formula	symmetry	functional	electronic DOS in a window of about ±0.2 eV centered on the Fermi energy [states/eV per atom]
orthorhombic TiWGe$_{2}$Si$_{2}$	Amm2	GGA-PBEsol	0.383